First-principles data

We ran r²SCAN on oxygen vacancy near the a-SiO₂/a-InGaZnO₄ interface (model 2) (a-InGaZnO₄ side of interface 1, d = 0.5 Å) (remark: one site in one model; shallow levels aren't counted; includes a wider rearrangement of the stack; a lower structure may be missing) and found that its stable charge across the gap of amorphous InGaZnO4 is 2 e.
We ran ωB97M-V without VV10//ωB97X-D3(BJ) on gaseous MoCl2Br2 (name: dibromodichloromolybdenum) (remark: not checked against measurements) and found that its mean static electronic polarizability is 17.7 Å³.
When HCOOH* + F* → HCOO* + HF* on Ir(211) is calculated with harmonic transition-state theory on r2SCAN+rVV10//rev-vdW-DF2 (remark: the same calculation in rev-vdW-DF2 missed its lab check on barriers; a lower minimum than the products' lies just after the saddle; the saddle is mainly another motion than the bond's breaking), the log10 of the backward rate constant in s⁻¹ (300 °C, per site at unit coverages) is 8.7.
When the Zr interstitial (Zrᵢ) in elemental silicon (charge +1, spin 3/2, about Td symmetry, nucleus: Si with 4 Si at 2.34 to 2.36 Å, 4.54 Å from the atom with the most spin, mean of 12 alike) is calculated with PBEsol on HSE06 geometries (remark: the isotropic part lacks core polarization), the isotropic ²⁹Si hyperfine coupling a is -6.11 MHz and the axial ²⁹Si hyperfine coupling b (A∥ = a + 2b) is -0.10 MHz.
We ran r2SCAN on r2SCAN+rVV10 geometries on a surface O atom (bonded to 3 Ru, and to Al of the adsorbate; 0.2 Å above the adsorbate-free surface's top heavy atom) beside reacted AlHMe2 (split into CH4Al (on O and Ru) and CH3 (on Ru)) on Ru(0001)-p(2×2)-O (θ = 1/4, hcp sites) (adsorbed at an areal density of 0.99/nm²) (remark: other products may be lower) and found that its Bader charge of O (ground state) is -1.19 e and its Bader charge of O (with the core hole, counting its charge) is -0.82 e.
When splitting of CCCH₂CH(O)CC* into co-products CCCH₂CHO* and C2* on the (110) face of tungsten is calculated with rev-vdW-DF2 (remark: this method missed its lab check; the barrier may be too low, as DFT didn't follow the whole path), the activation barrier from the adsorbed reactant is 0.69 eV.
We ran r²SCAN on O-site N in amorphous Ga-Zn mixed oxide ([Ga]:[Zn] = 1:2) (oxygen site, original nearest neighbors: Ga 1.85 Å, Zn 1.97 Å, Zn 2.02 Å, Zn 2.12 Å) (remark: a learned potential made the glass; not checked against measurements, and a related check on crystals missed; one site in one model) and found that its reaction energy of filling the O vacancy (negative if favourable) (from ½N2, charge 0 when empty and -1 when filled, Fermi level at the conduction band minimum) is 0.39 eV and its reaction energy of filling the O vacancy (negative if favourable) (from ½N2, charge +2 when empty and -1 when filled, Fermi level at the conduction band minimum) is 0.39 eV.
We ran optB88-vdW//rev-vdW-DF2 on CH₃CHCH₂(ads) → CH₃CHCH(ads) + H(ads) on the Mo(110) surface (remark: not checked against measurements) and found that its reaction energy (each species adsorbed separately) is -0.48 eV.
When the etch step (*N)2(*NH)GeF + HF(g) + H2O(g) → (*N)2GeF2···*NH2 + H2O(g) (HF adding across the Ge-N back bond (to *NH), with H2O as the proton's relay; Ge in place of the reacting Si atom) on β-Si₃N₄(0001) surface with 6.0 NH₂ groups and 6.0 NH groups per nm² (1.50 nm² slab model) is calculated with transition-state theory on HSE06-D3(BJ)//r2SCAN+rVV10 (remark: r2SCAN+rVV10 missed its lab check on barriers), the log10 of the rate constant of crossing the barrier in s⁻¹ (from the adsorbed state, 25 °C) is -6.7, the log10 of the rate constant of crossing the barrier in s⁻¹ (from the adsorbed state, 250 °C) is 1.3 and the log10 of the rate constant of crossing the barrier in s⁻¹ (from the adsorbed state, 600 °C) is 5.5.
When the aqueous cleavage of the Si-N bond of Si(OH)3-NHSiH3 (a cluster model of silicon nitride) by H2O2 (keeping its O-O bond) (3 additional explicit water molecules, 1 M etchant, associative mechanism) is calculated with LC-ωPBE-D3(BJ)/SMD//B3LYP-D4 (remark: this method missed its lab check; in ωB97M-V/SMD it lies below a neighboring minimum, so is no barrier from that side), the Gibbs energy of the first transition state relative to the separated reactants (Si-O forms and H transfer, 25 °C) is 85.0 kJ/mol and the Gibbs energy of the second transition state relative to the separated reactants (H transfer, 25 °C) is 80.6 kJ/mol.
When (1-ethyl-1,4-cyclohexadiene)(ethylbenzene)ruthenium adsorbed on Cu₂O(100) with 5.6×10¹⁴ cm⁻² bridging OH (copper native oxide model) (1.43 nm² periodic slab, gas held at 10 Pa) is calculated with transition-state theory on r2SCAN+rVV10 (remark: not checked against measurements; crowded by its periodic images), the log10 of the equilibrium fractional coverage by the intact molecule, ignoring reactions (250 °C) is -3.9.
We ran r2SCAN ΔSCF on r2SCAN+rVV10 geometries on an N atom (bonded to 2 C and Si, and to Si of the surface; one of 2 alike) of intact adsorbed SiH2(NMe2)2 on bare CoSi2(111), ending in a Si-Co-Si trilayer (coverage 0.91 per nm²) (remark: not checked against measurements; partly dissociated, with a bond stretched by over 18%) and found that its core-level N 1s binding-energy shift (relative to N bonded to 2 C and Si in gaseous SiH2(NMe2)2, after adding the adsorbate-free surface's work function) is -0.02 eV, its initial-state part of the N 1s shift (relative to N bonded to 2 C and Si in gaseous SiH2(NMe2)2, after adding the adsorbate-free surface's work function) is 2.61 eV and its final-state (screening) part of the N 1s shift (relative to N bonded to 2 C and Si in gaseous SiH2(NMe2)2, after adding the adsorbate-free surface's work function) is -2.63 eV.
We ran HSE06-D3(BJ)//r2SCAN+rVV10 on the reaction Fe* + 2 Cl* + 2 Hacac(g) → Fe vacancy + Fe(acac)2(g) + 2 HCl(g) at a top Fe atom (originally bonded to 5 Cl) on FeCl₂(101̄4) facet (A = 1.50 nm² per surface cell) (remark: r2SCAN+rVV10 missed its lab check on which materials etch; includes a rearrangement of the surface; the vacancy's form may be peculiar to r2SCAN+rVV10) and found that its overall reaction energy per atom removed is 3.24 eV.
When a wurtzite Al₀.₆₇Sc₀.₃₃N(0001) film sandwiched between two Pt(111) electrodes under short-circuit boundary conditions (8 cation planes thick, ordered alloy with zigzag chains of the rarer cation, fcc Pt strained to fit the film, abrupt single-domain model, with Si in place of all the outermost cations at its top interface) is calculated with r2SCAN+rVV10 (remark: not checked against measurements; an electrode reconstructed), the difference between the polarities in the two interfaces' mean electron barrier (polarized up minus down) is 0.15 eV, the energy difference between the polarities (polarized up minus down) is 0.56 J/m² and the voltage on the top electrode that makes both polarities equally stable (to first order) is -0.26 V.
When a Zn atom (bonded to 4 O; 2.55 Å from the defect) at an O vacancy holding two H (charge +2; as one H on metal and a hydroxyl; the missing O was bonded to 2 In, 1 Ga and 1 Zn; nearest metals Ga at 1.7 Å, Zn at 2.2 Å, In at 2.3 Å, In at 2.3 Å and In at 3.7 Å) in InGaZnO₄ quenched into the amorphous state at 270 K ps⁻¹ is calculated with HSE06 on r2SCAN geometries (remark: such values missed their lab check; a learned potential made the glass), the quadrupole coupling C_Q of ⁶⁷Zn is -38.3 MHz.
When tris(dimethylamino)(methyl)silane adsorbed on OH-terminated amorphous HfO₂ (6.7 OH nm⁻²) (slab cell with a surface area of 1.19 nm²) is calculated with transition-state theory on rev-vdW-DF2//r2SCAN+rVV10 (remark: not checked against measurements; one patch of a glass that a learned potential made), the Arrhenius activation energy of molecular desorption (250 °C) is 0.93 eV, the log10 of the rate constant of molecular desorption in s⁻¹ (150 °C) is 8.6, the log10 of the rate constant of molecular desorption in s⁻¹ (250 °C) is 10.8 and the log10 of the rate constant of molecular desorption in s⁻¹ (350 °C) is 12.2.